Calculated properties

w-aluminum nitride, Al-site Hf, charge -1, spin 1, about Cs symmetry by PBEsol on HSE06 geometries (remark: the ground state is unsure) -> sum of Al atomic spin populations 0.73 electrons, sum of Hf atomic spin populations 0.61 electrons, sum of N atomic spin populations 0.66 electrons
anatase (titania), Ti-site Al neighboring O-site F, charge +1, spin 1/2, about C1 symmetry by PBEsol on HSE06 geometries (remark: a lower, rearranged state exists) -> sum of Al atomic spin populations -0.01 electrons, sum of F atomic spin populations 0.01 electrons, sum of O atomic spin populations 1.04 electrons, sum of Ti atomic spin populations -0.05 electrons
4H-silicon carbide, Si-site Al neighboring Si-site Ge, 4H polytype, charge 0, spin 1/2, on the hexagonal site of Si and the hexagonal site of Si, about C1 symmetry by r2SCAN on HSE06 geometries (remark: probably depends on the cell's size) -> sum of Al atomic spin populations 0.02 electrons, sum of C atomic spin populations 0.96 electrons, sum of Ge atomic spin populations 0.01 electrons, sum of Si atomic spin populations 0.02 electrons
sapphire (aluminum oxide), O-site C neighboring Al-site Zn, charge +2, spin 1/2, about C1 symmetry by hybrid DFT (HSE06) -> sum of Al atomic spin populations 0.07 electrons, sum of C atomic spin populations 0.60 electrons, sum of O atomic spin populations 0.28 electrons, sum of Zn atomic spin populations 0.05 electrons
monoclinic HfO2 [P21/c], Al on Hf's site next to Al on Hf's site, charge -1, spin 1/2, about C1 symmetry by PBEsol on HSE06 geometries (remark: this charge is never the stable one) -> sum of Al atomic spin populations -0.01 electrons, sum of Hf atomic spin populations 0.00 electrons, sum of O atomic spin populations 1.01 electrons
monoclinic ZrO2 [P21/c], Al on Zr's site next to interstitial H, charge +1, spin 1/2, about C1 symmetry by DD-PBE0 on HSE06 geometries (remark: a lower, rearranged state exists) -> sum of Al atomic spin populations 0.00 electrons, sum of H atomic spin populations 0.00 electrons, sum of O atomic spin populations 1.04 electrons, sum of Zr atomic spin populations -0.03 electrons
low quartz (silicon dioxide), Si-site Al neighboring the Li interstitial, charge +1, spin 1/2, about C1 symmetry by hybrid DFT (HSE06) (remark: HSE06, which gave the structure, may spread the hole too far) -> sum of Al atomic spin populations -0.01 electrons, sum of Li atomic spin populations 0.00 electrons, sum of O atomic spin populations 1.02 electrons, sum of Si atomic spin populations -0.02 electrons
hexagonal boron nitride, B-site Al neighboring antisite N on the B sublattice, at the measured lattice, charge +1, spin 1/2, about C1 symmetry by DD-PBE0 on HSE06 geometries -> sum of Al atomic spin populations 0.01 electrons, sum of B atomic spin populations 0.09 electrons, sum of N atomic spin populations 0.90 electrons
ordered Hf0.5Zr0.5O2 [Pc, no. 7], Zr-site Al neighboring Zr-site Al, polar orthorhombic phase, Hf and Zr in alternate (001) planes, charge -1, spin 1/2, about C1 symmetry by r2SCAN on HSE06 geometries (remark: this charge is never the stable one) -> sum of Al atomic spin populations -0.01 electrons, sum of Hf atomic spin populations -0.01 electrons, sum of O atomic spin populations 1.02 electrons, sum of Zr atomic spin populations 0.00 electrons
beta-gallium(III) oxide, Ga-site Al neighboring Ga-site Mg, charge 0, spin 1/2, on the Ga site with 6 O at a mean 2.00 Å and the Ga site with 6 O at a mean 2.00 Å, about C1 symmetry by DD-PBE0 on HSE06 geometries -> sum of Al atomic spin populations -0.01 electrons, sum of Ga atomic spin populations -0.01 electrons, sum of Mg atomic spin populations 0.00 electrons, sum of O atomic spin populations 1.02 electrons
antiferrodistortive STO, Ti-site Al neighboring the H interstitial, charge +1, spin 1/2, about C1 symmetry by hybrid DFT (HSE06) (remark: some of the distortion may be the host's own) -> sum of Al atomic spin populations -0.01 electrons, sum of H atomic spin populations -0.01 electrons, sum of O atomic spin populations 1.05 electrons, sum of Sr atomic spin populations -0.01 electrons, sum of Ti atomic spin populations -0.02 electrons
zircon (ZrSiO4), Si-site Al neighboring O-site N, charge +3, spin 1/2, about C1 symmetry by DD-PBE0 on HSE06 geometries -> sum of Al atomic spin populations 0.00 electrons, sum of N atomic spin populations 0.71 electrons, sum of O atomic spin populations 0.27 electrons, sum of Si atomic spin populations 0.00 electrons, sum of Zr atomic spin populations 0.03 electrons